Compound; Case; Functional; Remark; Result
V_O+F near the SiO₂/Si₀.₅Ge₀.₅(001) interface, with the Si₀.₅Ge₀.₅ strained to Si; depth in Si₀.₅Ge₀.₅ = 0.3 Å, relative to interface 1; HSE06 hybrid DFT; "one site in one model; not checked against measurements"; "passivation reaction energy (negative if exothermic) exchanging atoms with F2 molecules (Fermi level at mid-gap of Si0.5Ge0.5) -3.53 eV; passivation reaction energy (negative if exothermic) from HF, releasing 1/2 H2 (Fermi level at mid-gap of Si0.5Ge0.5) -0.63 eV"
V_O + F near the interface of amorphous Al₂O₃ on beta-Ga₂O₃(2̄01); 1.0 Å into the a-Al₂O₃ from interface 2; r2SCAN meta-GGA; "one site in one model; a lower structure may be missing; not checked against measurements"; "passivation reaction energy (negative if exothermic) exchanging atoms with F2 molecules (Fermi level at mid-gap of β-Ga2O3) -4.21 eV; passivation reaction energy (negative if exothermic) from HF, releasing 1/2 H2 (Fermi level at mid-gap of β-Ga2O3) -1.39 eV"
Si DB (N_3 back-bonds) with added F, Si₃N₄ on polar GaN, near-interface; Si₃N₄/GaN interface #2 (N-polar, (0001̄)), 1.0 Å on the amorphous Si₃N₄ side; HISS; "one site in one model; the site was built around H, so may be tight; a lower structure may be missing; not checked against measurements"; "passivation reaction energy (negative if exothermic) exchanging atoms with F2 molecules (Fermi level at mid-gap of GaN) -4.81 eV; passivation reaction energy (negative if exothermic) from HF, releasing 1/2 H2 (Fermi level at mid-gap of GaN) -1.76 eV"
an O vacancy with added 2 F near the interface of monoclinic HfO2(001) on amorphous SiO2; 0.7 Å into the monoclinic HfO2 from interface 1; HISS; "one site in one model; not checked against measurements"; "passivation reaction energy (negative if exothermic) exchanging atoms with F2 molecules (Fermi level at mid-gap of monoclinic HfO2) -7.94 eV; passivation reaction energy (negative if exothermic) from 2 HF, releasing H2 (Fermi level at mid-gap of monoclinic HfO2) -1.86 eV"
Ge dangling bond (Ge_3≡Ge•) with added F near the GeO₂/Ge(001) interface; 1.5 Å from interface 2 on the Ge side; r2SCAN meta-GGA; "one site in one model; the site was built around H, so may be tight; a lower structure may be missing; not checked against measurements"; "passivation reaction energy (negative if exothermic) exchanging atoms with F2 molecules (Fermi level at mid-gap of Ge) -3.57 eV; passivation reaction energy (negative if exothermic) from HF, releasing 1/2 H2 (Fermi level at mid-gap of Ge) -0.75 eV"
V_O–2F complex near the interface of a-ZrO₂ on a-SiO₂; 1.2 Å into the a-ZrO₂ from interface 1; HISS; "one site in one model; the defect moves or rebonds away from this site; a lower structure may be missing; not checked against measurements"; "passivation reaction energy (negative if exothermic) exchanging atoms with F2 molecules (Fermi level at mid-gap of amorphous ZrO2) -6.68 eV; passivation reaction energy (negative if exothermic) from 2 HF, releasing H2 (Fermi level at mid-gap of amorphous ZrO2) -0.60 eV"